Simulation summary

| compound | method | result |
|---|---|---|
| GaIn3As3P deformed to −1.2% strain | VASP (mBJ) | radiative B coefficient 0.417 10⁻¹⁰ cm³/s; log10 of the direct electron-electron-hole Auger recombination coefficient -30.05 cm⁶/s; energy of the lowest X or L valley above the Γ valley 0.427 eV |
| GaSb deformed to +1.5% strain | VASP (HSE06, coarse mesh) | radiative B coefficient 2.01 10⁻¹⁰ cm³/s; log10 of the direct electron-electron-hole Auger recombination coefficient -28.44 cm⁶/s; energy of the lowest X or L valley above the Γ valley 0.269 eV |
| GaInAs2 deformed to −2% strain | VASP (mBJ) | radiative B coefficient 0.759 10⁻¹⁰ cm³/s; log10 of the direct electron-electron-hole Auger recombination coefficient -29.81 cm⁶/s; log10 of the direct hole Auger coefficient C_p -28.04 cm⁶/s; energy of the lowest X or L valley above the Γ valley 0.453 eV |
| GaInSb2 deformed to −2% strain | golden rule on k·p from HSE with spin-orbit coupling, exact exchange interpolated by composition | radiative B coefficient 1.61 10⁻¹⁰ cm³/s |
| InAs at +1.2% strain | golden rule on k·p from HSE with spin-orbit coupling, exact exchange interpolated by composition | radiative B coefficient 0.394 10⁻¹⁰ cm³/s |